When O6PbSn2Zr [P4mm, no. 99] (at 7.5 GPa) is calculated with DFT-LDA, the reciprocal of the direction-averaged inverse hole effective mass is 0.704 m_0.
When HgPbMn2Te4 [C2/m] is calculated with GGA-PBEsol, the calculated band gap is 0.00 eV.
When In2Pb [Fm-3m, no. 225] is calculated with rSCAN (remark: doubtful), the near-Fermi-level density of states (DOS, window half-width ≈ 0.2 eV) is 0.264 states/eV per atom.
We ran r²SCAN+rVV10 on Ge2O3Sn [P2_1/m, no. 11] and found that its density is 5.636 g/cc, its mean nearest-neighbour (NN) spacing is 2.001 Å, its lattice parameter along the a axis is 4.080 Å, its b is 3.306 Å, its c-axis lattice parameter is 13.63 Å and its conventional unit-cell parameter β is 90.97 deg.
When CdI2-type S2Si (at 8 GPa) is calculated with HSE06+D3, the lattice parameter along the a axis is 3.193 Å, the c-axis lattice parameter is 5.309 Å, the density is 3.267 g/cc, the mean nearest-neighbour (NN) spacing is 2.255 Å, the distance from sulfur to the closest atom in its first coordination shell is 2.255 Å and the longest S bond length in the first coordination shell is 2.255 Å. When S2Si (orthorhombic, Ibam) at ambient pressure is measured, the density is 2.02 g/cm³.
When Nb4Rh5V [P4/mmm, no. 123] (+0.75% biaxial strain in the (001) plane) is calculated with GGA-PBEsol (remark: doubtful), the energy relative to the unstrained structure is 1.891 meV/atom.
When Al4TeSe2S [P3m1] is calculated with r²SCAN+D3(BJ), the density is 3.456 g/cc, the mean nearest-neighbour (NN) spacing is 2.465 Å, the lattice parameter along the a axis is 3.780 Å, the c-axis lattice parameter is 16.52 Å and the average distance from the Al site to its 4 nearest neighbors is 2.493 Å.
We ran r²SCAN+D3(BJ) on AlLaSe3 [Pm-3m, no. 221] and found that its near-Fermi-level density of states (DOS, window half-width ≈ 0.2 eV) is 0.145 states/eV per atom.
We ran r²SCAN on MnC18N5H16O4 [P-1, no. 2] (+3% uniaxial strain along [001]) and found that its total magnetic moment per atom is 0.09 μB per atom.
We ran GGA-PBEsol on CrK3O8 [I-42m, no. 121] and found that its largest single-site spin moment (m_max) is 1.099 μB, its magnetocrystalline anisotropy energy E_MCA (positive favors an easy axis) is 0.002 meV/atom, its magnetocrystalline anisotropy constant K (K > 0 for an easy axis) is 0.024 MJ/m³ and its orbital magnetic moment of the most magnetic element is -0.029 μB.
When C7F5N [Pc] is calculated with HSE06+D3, the calculated minimum direct band gap is 4.894 eV.
When AlAsO4 [P1, no. 1] is calculated with HSE, the density is 2.877 g/cc, the mean nearest-neighbour (NN) spacing is 1.672 Å, the lattice parameter along the a axis is 7.278 Å, the b is 7.290 Å and the c-axis lattice parameter is 8.832 Å. Experimentally, AlAsO4 (alarsite, P3121) has a density of 3.32 g/cm³.
We ran r²SCAN on FeGaIn [Pmmm, no. 47] and found that its near-Fermi-level density of states (DOS, window half-width ≈ 0.2 eV) is 0.436 states/eV per atom, its average band velocity magnitude at EF is 5.030 10⁵ m/s, its spin polarization around the Fermi energy is 10.77 % and its largest single-site spin moment (m_max) is 2.202 μB.
We ran PBEsol+DMFT on CoPd5 [R32, no. 155] and found that its max. long-lived d moment (PM state) is 1.949 μB and its largest instantaneous d-shell moment m_inst is 2.057 μB.
When Co3Ir3Mo2 [Pm, no. 6] is calculated with GGA-PBEsol, the spectral reflectance at 589 nm is 66.51 %, the refractive index n (λ = 589 nm) is 5.076, the k at 589 nm is 4.869, the refractive index n (λ = 193 nm) is 0.975 and the k at 193 nm is 2.512.
When TiSiO4 [I41/a] (+4.5% uniaxial strain along [110], other dimensions held) is calculated with GGA-PBEsol, the calculated band gap is 2.30 eV.
When CH4N2S [Pmc2_1, no. 26] is calculated with r²SCAN+D3(BJ), the volume per atom is 10.6 Å³/atom.
We ran HSE on AlBi2IS4 [C2/m, no. 12] (-2% biaxial strain in the (001) plane) and found that its calculated band gap is 1.96 eV.
We ran GGA-PBEsol on Ti6IrCo [I4/mmm] and found that its E_form is -0.36 eV per atom.
When gamma-InSe (-1.2% biaxial strain in the (10-10) plane) is calculated with evGW0@r²SCAN, the calculated minimum direct band gap is 1.400 eV. In experiments on unstrained InSe (rhombohedral, R3m), the smallest direct gap is 1.35 eV.
We ran vdW-DF-C09 on Ca2In2Zn [C2/m, no. 12] (remark: doubtful: it includes the strain energy of another functional's geometry) and found that its E_form is -0.41 eV per atom.
When ScMnRh2 [P4/mmm] is calculated with GGA-PBEsol, the total magnetic moment per atom is 1.08 μB per atom.
We ran EAM (force field) on AuPd3 [Cmmm, no. 65] and found that its K0 is 182 GPa.
We ran HSEsol on PdSn2Sr [Cmcm, no. 63] (remark: without LO-TO splitting) and found that its highest Γ-point phonon frequency is 199 1/cm.
When Ge2Pd7Si2 [P3m1, no. 156] is calculated with GGA-PBEsol, the volume per atom is 15.4 Å³/atom.
When AgAuCs6Se2 [P-6m2, no. 187] is calculated with TM, the volume per atom is 53.3 Å³/atom.
We ran rev-vdW-DF2 on Mo2ReS8V [Imm2, no. 44] and found that its calculated band gap is 0.62 eV.
We ran PET-OMat-S (machine-learned potential) on AuFe2Ni4 [Imm2, no. 44] and found that its lowest Γ-point phonon frequency excluding acoustic modes (imaginary reported as negative) is 67.08 1/cm.
When MgNi2O3 [C2/c, no. 15] is calculated with HSE (remark: not the ground state), the density is 5.706 g/cc, the mean nearest-neighbour (NN) spacing is 2.089 Å, the lattice parameter along the a axis is 5.123 Å, the b is 8.894 Å, the c-axis lattice parameter is 5.140 Å and the conventional unit-cell parameter β is 109.4 deg.
When 1T-PtSe2 [P-3m1, no. 164] (+3.38% shear strain between [1-100] and [11-20]) is calculated with r²SCAN+D3(BJ), the near-Fermi-level density of states (DOS, window half-width ≈ 0.2 eV) is 0.160 states/eV per atom, the average band velocity magnitude at EF is 3.451 10⁵ m/s, the energy relative to the unstrained structure is 4.678 meV/atom and the shear stress τ is 2.101 GPa.
We ran HSE on Cu2Ge3 [P6_3/mmc, no. 194] and found that its near-Fermi-level density of states (DOS, window half-width ≈ 0.2 eV) is 0.317 states/eV per atom.
We ran DFT-LDA on Mn5Ni [P4/mmm, no. 123] (remark: doubtful) and found that its total magnetic moment per atom is 0.00 μB per atom.